Simulation summary

| Crystal | Space group | Case | Functional | Remark | Result |
|---|---|---|---|---|---|
| polar orthorhombic (Pca21) ZrO2 with La on 3.12% of the cation sites, Ga on 3.12% of the cation sites and compensating vacancies on 1.56% of the O sites | - | stress-free, one quasi-random Zr30LaGaO63 cell, uniform polarization reversal through the tetragonal structure | HSE06 on r2SCAN+rVV10 geometries | - | calculated band gap (at the transition state) 5.05 eV |
| gas-phase dissociative electron attachment e⁻ + SiMe(NHMe) → SiMe + NHMe⁻ | - | - | PBE0-D3(BJ)//ωB97X-D3(BJ) | not checked against measurements | 0 K thermochemical threshold energy 3.89 eV |
| vacant N site close to the coherent, pseudomorphic Al0.25Ga0.75N/GaN(0001) interface | - | 1.6 Å into the Al0.25Ga0.75N from interface 2, the N face, (000-1), of GaN against Al0.25Ga0.75N, at a site bonded to 1 Al + 3 Ga | TASK | one site in one model; shallow levels aren't counted | most stable defect charge state with the Fermi energy at the valence-band maximum of GaN 1 e; lowest-energy charge state with the Fermi level at the GaN CBM -1 e |
| Zn substituting for Mo in free-standing monolayer 2H-MoSe2 | - | - | r2SCAN+rVV10 | such values missed their lab check | trap level Et − Ev (0/+1) 0.00 eV; trap depth Ec − Et (0/+1) 1.57 eV; position of the +1/0 defect transition level relative to E_vac -5.58 eV; trap level Et − Ev (−1/0) 0.74 eV; trap depth Ec − Et (−1/0) 0.83 eV; position of the 0/-1 defect transition level relative to E_vac -4.84 eV |
| V2AlC | P63/mmc | H migration by the interstitial mechanism | r2SCAN+rVV10 on rescaled r2SCAN geometries | not checked against measurements | 3D migration energy barrier Em without zero-point correction 2.21 eV; migration energy Em for three-dimensional diffusion including r2SCAN ZPE 2.31 eV |
| H2 on Ni/Si-terminated NiSi(111) with 2.6 preadsorbed Si atoms per nm² | - | 1.16 nm² cell | rev-vdW-DF2 | - | hydrogen–hydrogen bond length in the adsorbate 0.75 Å |
| a free-standing (111) film of 2 cation layers cut from polar orthorhombic (Pca21) ZrO2 | - | polar axis c, with 4 × (O replaced by 2 F) on each face per 46 Å² cell, faces named by its polarization as cut | HSE06 on r2SCAN+rVV10 geometries | not checked against measurements; the film left that phase as it relaxed, and what it became depends on the search; the phase may yet survive in DFT | area-normalized excess energy ΔE/2A (average of both faces, relative to the crystal and free HF and H2O at 0 K) -1.078 J/m²; E_rel w.r.t. bulk monoclinic P21/c, HF(g) and H2O(g) at 0 K -706.7 meV per cation; oxygen-to-fluorine substitution energy of the bare film per O replaced by 2 F (reactant HF, byproduct H2O, negative if favorable) -1.577 eV; vacuum level on the side the polarization points toward minus that on the opposite side 0.48 eV |
| amorphous SiO2 with 4.1 F per nm² | - | reaction Mo(CO)6 → Mo(CO)5* + CO, 1.45 nm² cell | HSE06-D3(BJ)//r2SCAN+rVV10 | r2SCAN+rVV10 missed its lab check on barriers; one patch of a glass that a learned potential made; the saddle may be that of another motion; the slab has a lower form | activation energy from the adsorbed state 1.59 eV; ΔE‡ relative to the separated reactants 0.84 eV |
| gas-phase abstraction Ir(acac)(CO)2 + CH3 → Ir(CH3C(O)CHC(CH2)O)(CO)2 + CH4 | - | acac: acetylacetonate | r2SCAN-D4//ωB97X-D3(BJ) | the same calculation in ωB97M-V missed its lab check on activation energies | H(TS) − H(separated reactants) at 298 K on the doublet (S = 1/2) surface 19.8 kJ mol⁻¹ |
| N occupying the oxygen site in amorphous 2:1:1 In-Ga-Zn oxide | - | at an O site originally bonded to Ga at 1.83 Å, Ga at 1.84 Å, Zn at 2.03 Å | HSE06 | a learned potential made the glass; not checked against measurements, and a related check on crystals missed; one site in one model | trap level Et − Ev (−1/+1) 1.70 eV |
| amorphous indium gallium zinc oxide with an atomic ratio of In:Ga:Zn = 2:1:3 | - | O atom (bonded to 3 In and 1 Ga; to 2 In and 1 Ga without the defect; 2.34 Å from the defect) at an O vacancy holding two H (charge +2; as one H on metal and a hydroxyl; the missing O was bonded to 1 In and 3 Zn; nearest metals Zn at 1.7 Å, Zn at 2.2 Å, Zn at 2.2 Å, In at 2.5 Å and Zn at 3.0 Å) | r2SCAN | not checked against measurements; a learned potential made the glass; without the cell's charged background, about 0.2 eV higher per unit of positive charge; with the core hole its sign may differ | initial-state O 1s core-level binding energy shift relative to the O average in the defect-free film -0.27 eV; initial-state ΔBE(O 1s) vs. the same atom without the defect 0.19 eV |
| fluorinated m-HfO2(-111) with 18.3 F/nm² | - | reaction Hf(hfac)2* + F* + Hhfac(g) → Hf(hfac)3* + HF(g) at a top Hf atom (originally bonded to already come out onto the surface, 6.3 Å from its site, and has 6 F), in a rebuilt form of the surface, 1.31 nm² cell | RPBE//r2SCAN+rVV10 | not checked against measurements; crowded by its periodic images; the surface has many rebuilt forms, and lower ones may exist; the surface is metastable, as it has a lower form | energy of reaction for ligand uptake 1.98 eV |
| amorphous indium gallium zinc oxide with an atomic ratio of In:Ga:Zn = 1:3:6 | - | O atom (bonded to 1 Ga and 2 Zn; 2.80 Å from the defect) at an O vacancy (charge +2; the missing O was bonded to 1 Ga and 3 Zn; nearest metals Zn at 1.9 Å, Zn at 2.4 Å, Ga at 2.8 Å, Zn at 3.0 Å and Zn at 3.1 Å) | HSE06 on r2SCAN geometries | such values missed their lab check; a learned potential made the glass | ¹⁷O NMR quadrupolar coupling parameter C_Q 4.53 MHz |
| amorphous Si3N4 with 4.3 NH2 and 4.3 NH per nm² | - | reaction N-H* + HfCl4 → N-HfCl3* + HCl at a full inhibitor layer of dichlorodimethylsilane (bound by SiMe2Cl2 + H* → SiC2H6Cl* + HCl; 2.6 per nm²), 1.16 nm² cell | HSE06-D3(BJ)//r2SCAN+rVV10 | not checked against measurements; its edge-sharing tetrahedra may be unusually reactive; one patch of a glass that a learned potential made; the slab has a lower form | ΔE‡ relative to the separated reactants 0.46 eV; activation energy from the adsorbed state 1.21 eV; ΔE‡ shift of the TS level by the inhibitor (inhibited − uninhibited, best site on each) 1.95 eV; energy change of reaction from isolated reactants to adsorbed products -0.41 eV; reaction energy from the separated reactants to the separated products -0.05 eV |
| reaction RhCl(CO)2(g) + SiH4(g) → Rh(SiH3)(CO)2(g) + HCl(g) | - | - | transition-state theory with Eckart tunneling on ωB97M-V//ωB97X-D3(BJ) | not checked against measurements | decadic logarithm of the fraction of reactive collisions in the infinite-pressure limit at 100 °C -5.7; decadic logarithm of the fraction of reactive collisions in the infinite-pressure limit at 200 °C -5.3; decadic logarithm of the fraction of reactive collisions in the infinite-pressure limit at 300 °C -5.0; decadic logarithm of the fraction of reactive collisions in the infinite-pressure limit at 400 °C -4.8 |
| non-crystalline In2O3 | - | O atom (bonded to 3 In; 2.52 Å from the defect) at an O vacancy holding one H (charge +1; as H on metal; the missing O was bonded to 4 In; nearest metals In at 1.8 Å, In at 2.6 Å, In at 2.6 Å, In at 3.6 Å and In at 3.6 Å) | LAK on r2SCAN geometries | such values missed their lab check; a learned potential made the glass; includes a lasting rearrangement of the glass | ¹⁷O NMR quadrupolar coupling parameter C_Q 3.27 MHz |
| amorphous In-Ga-Zn oxide (In:Ga:Zn = 4:2:3) | - | O atom (bonded to 1 In, 1 Ga and 1 Zn; 3.52 Å from the defect) at interstitial H (charge -1; as a hydroxyl; nearest metals Zn at 2.3 Å, Zn at 2.5 Å, Zn at 2.7 Å, In at 2.7 Å and In at 2.8 Å) | LAK on r2SCAN geometries | such values missed their lab check; a learned potential made the glass; it may ionize in a larger cell; metals trap two of the electrons, and in HSE06 such forms are almost never as stable as charge +1 | ¹⁷O NMR quadrupolar coupling parameter C_Q 4.95 MHz |
| LaCp3 adsorbed on bare Cu(111) | - | coverage 1.14 per nm², intact | r2SCAN+rVV10 | at best metastable, as a reacted form is lower in r2SCAN+rVV10 | E_def(surface) 0.04 eV; energy cost of distorting the adsorbate from its free geometry to its adsorbed geometry 0.45 eV; interaction energy between the distorted adsorbate and distorted surface -1.67 eV; ΔEc,nl on adsorption (nonlocal dispersion term) -1.03 eV |
| amorphous Ga2O3 containing an O_i defect | - | charge -2, as an oxide ion, with O bonded to Ga at 1.90 Å, Ga at 1.91 Å, Ga at 1.94 Å | r2SCAN | a learned potential made the glass | highest defect-mode frequency in the harmonic, fixed-host approximation 581 cm^-1; net charge on that O (Bader partitioning) -1.31 e |
| amorphous indium gallium zinc oxide with an atomic ratio of In:Ga:Zn = 1:1:4 | - | O atom (bonded to 1 In, 1 Ga and 1 Zn; 3.04 Å from the defect) at an O vacancy (charge +2; the missing O was bonded to 1 In, 1 Ga and 1 Zn; nearest metals In at 2.2 Å, Zn at 2.3 Å, Ga at 2.8 Å, Zn at 3.1 Å and Zn at 3.4 Å) | LAK on r2SCAN geometries | such values missed their lab check; a learned potential made the glass | ¹⁷O NMR quadrupolar coupling parameter C_Q 4.24 MHz |
| the gas-phase dissociative ionization e⁻ + SiCl(OMe) → Si(OMe)⁺ + Cl + 2 e⁻ | - | - | CCSD(T)//ωB97X-D3(BJ) | not checked against measurements | 0 K thermochemical threshold energy 10.82 eV |
| clean C54-TiSi2(001) | - | reaction SiMe2(NMe2)2 → SiMe2(NMe2)* + NMe2* (with further changes of bonds; SiMe2(NMe2)2 = bis(dimethylamino)dimethylsilane), 1.57 nm² cell, gas at 10 Pa | transition-state theory on optB88-vdW//r2SCAN+rVV10 | r2SCAN+rVV10 missed its lab check on sticking probabilities; a lower path may exist; other bonds change too; the product can fall back, so it assumes a further step that takes 1 s; the slab has a lower form | log10 of the net turnover frequency in s⁻¹ at 150 °C, neglecting competing reactions 4.3; log10 of the net turnover frequency in s⁻¹ at 250 °C, neglecting competing reactions 2.5; log10 of the net turnover frequency in s⁻¹ at 350 °C, neglecting competing reactions -0.3; log10 of the net turnover frequency in s⁻¹ at 450 °C, neglecting competing reactions -2.3 |
| SiH2I adsorbed on Si-terminated tetragonal MoSi2(112) precovered with 19.4 Mo per nm² | - | 1.24 nm² cell | rev-vdW-DF2 | the surface itself rearranges; an adsorbed state may be short-lived | q_Bader(ads) -0.68 e; change in work function due to adsorption -0.10 eV; highest adsorbate normal-mode frequency (harmonic approximation) 1499 cm^-1 |
| single layer of MoS2 | - | one impact of a neutral 25 eV He atom, incident along the normal, aimed at a point 0.1 Å from the highest Mo atom, on a line that passes 1.77 Å from S at the top and 1.80 Å from S at the top, slab at 0 K | r2SCAN molecular dynamics | not checked against measurements; one trajectory, not a mean | number of unhealed bond breaks in the slab 0.00 |